DFT results

[HSEsol] (110)-oriented ordered RuGe0.5Si0.5 surface in Fm-3m, film thickness 8.4 Å (remark: doubtful): DOS near E_F (about ±0.2 eV) = 0.283 states/eV per atom
[r²SCAN+SOC] BaIr2In5 in Immm, (100) surface, 10.9 Å film: DOS near E_F (about ±0.2 eV) = 0.546 states/eV per atom
[HSE06 hybrid DFT] (10-11)-oriented Mg4YCu2 surface in R-3m, film thickness 4.1 Å: DOS near E_F (about ±0.2 eV) = 0.552 states/eV per atom
[DFT-LDA] Au4Cu in I4/mmm: DOS near E_F (about ±0.2 eV) = 0.268 states/eV per atom
[r2SCAN meta-GGA] RuIr2Co2 in R-3m: DOS near E_F (about ±0.2 eV) = 1.078 states/eV per atom, spin polarization near E_F = -15.42 %, largest single-site spin moment (m_max) = 1.997 Bohr magnetons
[DFT (PBEsol)] (101)-oriented Sc5AuAl4 surface in P4/mmm, film thickness 9.9 Å: DOS near E_F (about ±0.2 eV) = 0.795 states/eV per atom
[r2SCAN meta-GGA] PdWP2 in P63/mmc, (11-20) surface, 8.5 Å film: DOS near E_F (about ±0.2 eV) = 0.444 states/eV per atom
[r2SCAN meta-GGA] (110)-oriented rock-salt neptunium monotelluride surface, film thickness 6.5 Å: DOS near E_F (about ±0.2 eV) = 0.825 states/eV per atom, largest single-site spin moment (m_max) = 4.335 Bohr magnetons
[DFT (PBEsol)] (001)-oriented MgGaAs surface in C2, film thickness 15.0 Å: DOS near E_F (about ±0.2 eV) = 0.053 states/eV per atom
[SCAN+rVV10] SrMg2PtSi in I4mm: DOS near E_F (about ±0.2 eV) = 0.381 states/eV per atom
[r²SCAN+SOC] (11-20)-oriented HfTi2C2 surface in R-3m, film thickness 4.7 Å: DOS near E_F (about ±0.2 eV) = 0.712 states/eV per atom
[HSE06 hybrid DFT] (10-10)-oriented TaMoSi surface in P-62m, film thickness 11.9 Å: DOS near E_F (about ±0.2 eV) = 0.402 states/eV per atom
[r²SCAN+D3(BJ)] (11-20)-oriented LaY4Se5 surface in R-3m, film thickness 8.1 Å: DOS near E_F (about ±0.2 eV) = 0.588 states/eV per atom
[r2SCAN meta-GGA] BaMnRuP2 in I-4m2: DOS near E_F (about ±0.2 eV) = 0.427 states/eV per atom, spin polarization near E_F = -25.64 %, largest single-site spin moment (m_max) = 2.666 Bohr magnetons
[r2SCAN meta-GGA] (110)-oriented Mg3ZrPt2 surface in Pmc2_1, film thickness 3.7 Å: DOS near E_F (about ±0.2 eV) = 0.491 states/eV per atom
[DFT-LDA] YNi2Zn4, (100)-cut slab, thickness: approx. 10 Å, indexing: ordered cell, substitution: Mg for outermost Zn: DOS near E_F (about ±0.2 eV) = 0.695 states/eV per atom
[HSE06 hybrid DFT] Ca5ZnIn4, (110)-cut slab, about 8 Å thick, with cadmium in place of the outermost indium (remark: doubtful): DOS near E_F (about ±0.2 eV) = 0.606 states/eV per atom
[r²SCAN+SOC] Zr3Se2 in I4/mmm: DOS near E_F (about ±0.2 eV) = 0.304 states/eV per atom
[WC] YPd5Al2 in I4/mmm: DOS near E_F (about ±0.2 eV) = 0.269 states/eV per atom
[r²SCAN+SOC] Hf6PdGa2 in P-62m, (10-10) surface, 20.2 Å film: DOS near E_F (about ±0.2 eV) = 0.892 states/eV per atom
[HSE03] Pt2Au3Ag2 in C2/m, (001) surface, 17.0 Å film: DOS near E_F (about ±0.2 eV) = 0.330 states/eV per atom
[DFT (PBEsol)] Zr2VMnGe2 in P-4m2, (001) surface, 7.1 Å film: DOS near E_F (about ±0.2 eV) = 1.061 states/eV per atom, spin polarization near E_F = -6.04 %, largest single-site spin moment (m_max) = 1.812 Bohr magnetons
[HSE06 hybrid DFT] (001)-oriented Mn6Co5Ni surface in Immm, film thickness 12.0 Å: DOS near E_F (about ±0.2 eV) = 0.352 states/eV per atom, spin polarization near E_F = -46.60 %, largest single-site spin moment (m_max) = 3.917 Bohr magnetons
[HSE06 hybrid DFT] MgIn3Sn2, (010) film, about 14 Å thick (on the ordered crystal's own axes), with Ga for the outermost Sn (remark: doubtful): DOS near E_F (about ±0.2 eV) = 0.428 states/eV per atom
[HSEsol] (010)-oriented La6NO5 surface in C2/m, film thickness 5.4 Å: DOS near E_F (about ±0.2 eV) = 0.658 states/eV per atom
[HSE06 hybrid DFT] (100)-oriented Nb6PtGa surface in I4/mmm, film thickness 4.8 Å: DOS near E_F (about ±0.2 eV) = 0.717 states/eV per atom
[HSE06 hybrid DFT] Sc2PdSi2, (100) film, about 13 Å thick (on the ordered crystal's own axes), with Mg for the outermost Sc: DOS near E_F (about ±0.2 eV) = 0.398 states/eV per atom
[r²SCAN+rVV10] Sn2SbSe4 in Fdd2, (100) surface, 6.9 Å film: DOS near E_F (about ±0.2 eV) = 0.372 states/eV per atom
[HSE06 hybrid DFT] (100)-oriented SrCo2Ga2 surface in I4/mmm, film thickness 6.2 Å: DOS near E_F (about ±0.2 eV) = 0.287 states/eV per atom, largest single-site spin moment (m_max) = 1.960 Bohr magnetons
[DFT (PBEsol)] YAuCuIn, (110) film, about 10 Å thick, with Pt for the outermost Au (remark: doubtful): DOS near E_F (about ±0.2 eV) = 0.601 states/eV per atom
[HSE06 hybrid DFT] Mn3Sn2, (10-11) film, about 9 Å thick, with Ga for the outermost Sn (remark: doubtful: the result may owe much to the strain of another method's geometry): DOS near E_F (about ±0.2 eV) = 0.473 states/eV per atom, spin polarization near E_F = -30.91 %, largest single-site spin moment (m_max) = 3.820 Bohr magnetons
[HSE06 hybrid DFT] ZrMnPt2 in I-4m2, (100) surface, 5.9 Å film: DOS near E_F (about ±0.2 eV) = 0.524 states/eV per atom, spin polarization near E_F = -2.48 %, largest single-site spin moment (m_max) = 4.410 Bohr magnetons